Simulation summary

Formula & Space group & Case & measured & Method & Remark & Calculated band gap [eV] \\
\hline
scheelite-type ZrGeO₄ & - & -1.6% biaxial strain parallel to (100) & - & HLE17 & - & 4.36 \\
TeSe₃O₁₂ & P2 & sheared by +4.5% between the [001] and [010] axes & - & RS-DDH+SOC & - & 3.35 \\
Pd2Co5NiGe4 & Fmm2 & - & - & PBEsol+DMFT & - & 0.00 \\
A15 V₃Au & Pm3̄n & -0.8% biaxial strain parallel to (110) & unstrained V3Au (A15, Pm-3n): band gap 0 eV (a metal, no gap) & HSE & - & 0.00 \\
LaMo₂Si₂C & P4/mmm & +0.8% [110] uniaxial strain & - & GGA-PBEsol & - & 0.00 \\
WV₃Si₃Ge & Pm & - & - & HSE & - & 0.00 \\
CaClI & C2/m & at p = 1.5 GPa & - & rVV10 & - & 3.76 \\
In₂O₃ & C2/m & using the Sc₂O₃ cell parameters & unstrained In2O3 (cubic, Ia-3): band gap 2.8 eV & DD-RSH-CAM+SOC & - & 3.89 \\
RbLiBr₂ & Immm & at p = 1.5 GPa & - & HSE & - & 5.51 \\
α-CdSO4 & Pmn21 & - & - & r²SCANh & - & 4.94 \\
Zr₂GeAsTe₂ & P4̄m2 & - & - & GGA-PBEsol & - & 0.00 \\
CsRbPb2STe2 & Cm & - & - & HSE & - & 1.37 \\
AlPO₃Se & P1 & - & - & r²SCAN & - & 4.28 \\
Be₂Cd₃Te₅ & I4̄m2 & - & - & HSE & - & 2.19 \\
ZrPd₂O₆ & P3̄1m & -1% [11̄00] uniaxial strain & - & ωB97X & doubtful: the k-points may have missed a band edge, or a crossing of bands & 7.71 \\
Hf2SSe2Te & P3m1 & +1.5% uniaxial strain along [11-20] & - & rVV10 & - & 0.00 \\
KInSi₂O₆ & C2/c & - & - & HSE & - & 5.48 \\
ZnSe & R3m & - & ZnSe (zincblende, F-43m): band gap 2.7 eV (298 K) & PBEsol0 & - & 2.98 \\
Zr3TiS8 & R-3m & - & - & rVV10 & - & 0.45 \\
HfTiCSb & P6̄m2 & - & - & HSE03+SOC & - & 0.00 \\
SnSi₃ & P3m1 & -3% [0001] uniaxial strain & - & evGW@r²SCAN & - & 0.58 \\
PdB3 & P-6m2 & - & - & HSE & - & 0.00 \\
YAu4CuGa2 & P4/mmm & - & - & r²SCAN & - & 0.00 \\
Ta3Mo2Rh & P4/mmm & - & - & HSEsol+SOC & - & 0.00 \\
CdHgZnTe₃ & Imm2 & - & - & RS-DDH & - & 0.92 \\
MgFePt₂ & P4/mmm & - & - & r²SCAN+rVV10 & - & 0.00 \\
ZnHgS2 & Pmn21 & -0.75% biaxial strain in the (001) plane & - & HSE & - & 1.50 \\
SbInF₆ & R3̄ & using the SbRhF₆ cell parameters & - & HSE & doubtful: it relaxed to a cell whose proportions differ from the given one's by over 8% & 4.45 \\
CdZn₄SSe₄ & R3m & - & - & HSE & - & 1.88 \\
Hf₂Pt₂Se₇Te & P3m1 & at p = 4 GPa & - & HSE & - & 0.00 \\
In₂Al₅Sb₄As₃ & R3m & - & - & LC-ωPBE+SOC & - & 5.33 \\
SbS & P3̄m1 & sheared by +2.25% between the [112̄0] and [0001] axes & - & r²SCAN & - & 0.00 \\